Simulation summary

Formula & System & Method & Remark & Average first-shell distance around tellurium [angstrom] & min. NN distance of Te [angstrom] & Longest Te nearest-neighbor bond length [angstrom] & Te off-centering distance [angstrom] & Spin magnetic moment per dopant atom [μ_B] & Mean NN distance dNN of the replaced atom (undoped host) [angstrom] \\
\hline
AlN (P63mc) with Te on 2.78% of the N sites (1.3×10²¹ cm⁻³) & periodic array of neutral dopants, at the undoped r2SCAN lattice, site symmetry m & r2SCAN & not checked against measurements & 2.416 & 2.381 & 2.466 & 0.13 & 1 & 1.891 \\